[GGA-PBEsol] BaTaN2 [R-3m]: elastic stiffness c13 = 95.43 GPa, elastic stiffness c33 = 350.8 GPa, elastic stiffness c44 = 118.7 GPa, polycrystalline Poisson's ratio ν (Hill average) = 0.221, polycrystalline longitudinal sound velocity = 5.813 km s⁻¹, isotropic aggregate V_S = 3.479 km s⁻¹
[GGA-PBEsol] tetragonal LaCoNiAs2 [#119]: elastic stiffness c13 = 93.11 GPa, elastic stiffness c44 = 57.01 GPa, largest on-site spin moment = 0.514 μ_B, polycrystalline Poisson's ratio ν (Hill average) = 0.331, polycrystalline longitudinal sound velocity = 4.589 km s⁻¹, isotropic aggregate V_S = 2.306 km s⁻¹
[GGA-PBEsol] tetragonal WRu2Pt [#123]: elastic stiffness c13 = 250.7 GPa, elastic stiffness c33 = 523.3 GPa, elastic stiffness c44 = 262.2 GPa, Drude plasma energy ħω_p averaged over directions = 5.602 eV, free-carrier plasma energy in the ab plane = 5.764 eV, ω_p ∥ c = 5.262 eV
[GGA-PBEsol] tetragonal LaCo2Ga2B [#123]: elastic stiffness c13 = 77.14 GPa, elastic stiffness c33 = 196.6 GPa, elastic stiffness c44 = 90.82 GPa, largest on-site spin moment = 0.647 μ_B, polycrystalline Poisson's ratio ν (Hill average) = 0.247, polycrystalline longitudinal sound velocity = 5.568 km s⁻¹
[PBEsol+D3] Cs2MgPbSe4 [I-42m]: elastic stiffness c13 = 8.98 GPa, elastic stiffness c33 = 66.88 GPa, elastic stiffness c44 = 9.70 GPa, polycrystalline Poisson's ratio ν (Hill average) = 0.287, polycrystalline longitudinal sound velocity = 2.613 km s⁻¹, isotropic aggregate V_S = 1.427 km s⁻¹
[HSE] tetragonal Sc2ZnAl [#123]: elastic stiffness c13 = 65.97 GPa, elastic stiffness c33 = 111.5 GPa, elastic stiffness c44 = 91.22 GPa, polycrystalline Poisson's ratio ν (Hill average) = 0.227, polycrystalline longitudinal sound velocity = 6.179 km s⁻¹, isotropic aggregate V_S = 3.670 km s⁻¹
[GGA-PBEsol] hexagonal RbZnSb [#194]: elastic stiffness c13 = 8.29 GPa, elastic stiffness c33 = 34.66 GPa, elastic stiffness c44 = 12.36 GPa, polycrystalline Poisson's ratio ν (Hill average) = 0.222, polycrystalline longitudinal sound velocity = 3.411 km s⁻¹, isotropic aggregate V_S = 2.040 km s⁻¹
[HSE06+D3(BJ)] rhombohedral ThOHBr [#166]: elastic stiffness c13 = 15.44 GPa, elastic stiffness c33 = 58.40 GPa, elastic stiffness c44 = 15.43 GPa, polycrystalline Poisson's ratio ν (Hill average) = 0.236
[HISS] rhombohedral LaPd2Al [#166]: elastic stiffness c13 = 62.20 GPa, elastic stiffness c33 = 118.5 GPa, elastic stiffness c44 = 25.12 GPa, polycrystalline Poisson's ratio ν (Hill average) = 0.344, polycrystalline longitudinal sound velocity = 4.174 km s⁻¹, isotropic aggregate V_S = 2.033 km s⁻¹
[GGA-PBEsol] tetragonal Ag2InBS4 [#82]: elastic stiffness c13 = 68.97 GPa, elastic stiffness c33 = 96.69 GPa, elastic stiffness c44 = 20.43 GPa, polycrystalline Poisson's ratio ν (Hill average) = 0.384, polycrystalline longitudinal sound velocity = 4.605 km s⁻¹, isotropic aggregate V_S = 1.998 km s⁻¹
[GGA-PBEsol] tetragonal MoPd3 [#139]: elastic stiffness c13 = 192.0 GPa, elastic stiffness c33 = 342.5 GPa, elastic stiffness c44 = 140.4 GPa, polycrystalline Poisson's ratio ν (Hill average) = 0.312, polycrystalline longitudinal sound velocity = 5.680 km s⁻¹, isotropic aggregate V_S = 2.967 km s⁻¹
[GGA-PBEsol] tetragonal LaSbO4 (lanthanum orthoantimonate) [#88]: elastic stiffness c13 = 76.12 GPa, elastic stiffness c33 = 167.0 GPa, elastic stiffness c44 = 33.62 GPa, polycrystalline Poisson's ratio ν (Hill average) = 0.388, polycrystalline longitudinal sound velocity = 5.014 km s⁻¹, isotropic aggregate V_S = 2.148 km s⁻¹
[GGA-PBEsol] VNiC [P-62m]: elastic stiffness c13 = 238.1 GPa, elastic stiffness c33 = 425.1 GPa, elastic stiffness c44 = 170.5 GPa, largest on-site spin moment = 0.097 μ_B, polycrystalline Poisson's ratio ν (Hill average) = 0.304, polycrystalline longitudinal sound velocity = 8.144 km s⁻¹
[HSE] tetragonal ZnAl2SnN4 [#121]: elastic stiffness c13 = 145.9 GPa, elastic stiffness c33 = 261.5 GPa, elastic stiffness c44 = 140.0 GPa, polycrystalline Poisson's ratio ν (Hill average) = 0.274, polycrystalline longitudinal sound velocity = 7.770 km s⁻¹, isotropic aggregate V_S = 4.335 km s⁻¹
[r²SCAN] rhombohedral NaLiSn2Br6 [#146]: elastic stiffness c13 = 5.31 GPa, elastic stiffness c33 = 13.04 GPa, elastic stiffness c44 = 4.87 GPa, polycrystalline Poisson's ratio ν (Hill average) = 0.307, polycrystalline longitudinal sound velocity = 1.986 km s⁻¹, isotropic aggregate V_S = 1.047 km s⁻¹
[GGA-PBEsol] InGaAlN3 [P63mc]: elastic stiffness c13 = 95.62 GPa, elastic stiffness c33 = 344.6 GPa, elastic stiffness c44 = 67.93 GPa, polycrystalline Poisson's ratio ν (Hill average) = 0.288, hardness (Vickers, empirical estimate) = 12.55 GPa, polycrystalline longitudinal sound velocity = 7.021 km s⁻¹
[GGA-PBEsol] tetragonal Li2MgPbSe4 [#82]: elastic stiffness c13 = 27.68 GPa, elastic stiffness c33 = 41.85 GPa, elastic stiffness c44 = 16.98 GPa, polycrystalline Poisson's ratio ν (Hill average) = 0.342, polycrystalline longitudinal sound velocity = 3.167 km s⁻¹, isotropic aggregate V_S = 1.552 km s⁻¹
[GGA-PBEsol] rhombohedral NaScTe2 [#166]: elastic stiffness c13 = 21.48 GPa, elastic stiffness c33 = 51.10 GPa, elastic stiffness c44 = 20.25 GPa, polycrystalline Poisson's ratio ν (Hill average) = 0.252, polycrystalline longitudinal sound velocity = 3.639 km s⁻¹, isotropic aggregate V_S = 2.095 km s⁻¹
[GGA-PBEsol] BaInCu2 [R3m]: elastic stiffness c13 = 29.42 GPa, elastic stiffness c33 = 69.56 GPa, elastic stiffness c44 = 6.07 GPa, Drude plasma energy ħω_p averaged over directions = 4.489 eV, free-carrier plasma energy in the ab plane = 5.209 eV, ω_p ∥ c = 2.486 eV
[vdW-DF2] Na2PbOTe [P4/mmm]: elastic stiffness c13 = 22.19 GPa, elastic stiffness c33 = 78.99 GPa, elastic stiffness c44 = 19.15 GPa, median energy of optical transitions = 2.253 eV, polycrystalline Poisson's ratio ν (Hill average) = 0.259, polycrystalline longitudinal sound velocity = 3.560 km s⁻¹
[GGA-PBEsol] RbNaMg2As2 [P4mm]: elastic stiffness c13 = 14.42 GPa, elastic stiffness c33 = 22.67 GPa, elastic stiffness c44 = 9.41 GPa, polycrystalline Poisson's ratio ν (Hill average) = 0.242, polycrystalline longitudinal sound velocity = 3.632 km s⁻¹, isotropic aggregate V_S = 2.119 km s⁻¹
[LDA] tetragonal CsNaMg2As2 [#99]: elastic stiffness c13 = 14.08 GPa, elastic stiffness c33 = 28.18 GPa, elastic stiffness c44 = 5.00 GPa, polycrystalline Poisson's ratio ν (Hill average) = 0.287, polycrystalline longitudinal sound velocity = 3.339 km s⁻¹, isotropic aggregate V_S = 1.824 km s⁻¹
[GGA-PBEsol] rhombohedral CsGeH3 [#160]: elastic stiffness c13 = 6.18 GPa, elastic stiffness c33 = 29.07 GPa, elastic stiffness c44 = 5.82 GPa, polycrystalline Poisson's ratio ν (Hill average) = 0.268, polycrystalline longitudinal sound velocity = 2.354 km s⁻¹, isotropic aggregate V_S = 1.325 km s⁻¹
[GGA-PBEsol] tetragonal Mg2PtPd [#123]: elastic stiffness c13 = 105.3 GPa, elastic stiffness c33 = 140.4 GPa, elastic stiffness c44 = 79.42 GPa, Drude plasma energy ħω_p averaged over directions = 6.864 eV, free-carrier plasma energy in the ab plane = 6.299 eV, ω_p ∥ c = 7.874 eV